Calculated properties

hydroxylated (-111) face of monoclinic-phase HfO2 bearing 2.3 terminal and 2.3 bridging OH groups per square nanometer, surface Hf atom (bonded to 6 O, and to Br of the adsorbate; 1.9 Å below the adsorbate-free surface's top heavy atom) beside the adsorbed product of the step O-HfBr3* + H2O → O-HfBr2(OH)* + HBr (earlier: HfBr4 binds at O-H and loses Br as HBr), adsorbate coverage of 0.76 per nm² / PBEsol ΔSCF on r2SCAN+rVV10 geometries (remark: its lab check passed, but had no case like this; its calibration, in a metal, may not carry over; the product may have lower forms; less sure for a transition metal in a compound) / core-level Hf 4f7/2 binding energy (from the vacuum level of the adsorbate-free surface, calibrated to one measured line) 21.10 eV
hydroxylated α-cristobalite SiO2(101) (single silanols, 4.9 OH/nm²), Hf atom (in C6H16HfN2; bonded to 2 N, and to 2 O of the surface) of the adsorbed product of the step O-H* + O-Hf(NEtMe)3* → (O)2Hf(NEtMe)2* + HNEtMe (earlier: Hf(NEtMe)4 binds at O-H and loses NEtMe as HNEtMe), adsorbate coverage of 0.61 per nm² / PBEsol ΔSCF on r2SCAN+rVV10 geometries (remark: its lab check passed, but had no case like this; its calibration, in a metal, may not carry over; the product may have lower forms; less sure for a transition metal in a compound) / core-level Hf 4f7/2 binding energy (from the vacuum level of the adsorbate-free surface, calibrated to one measured line) 21.46 eV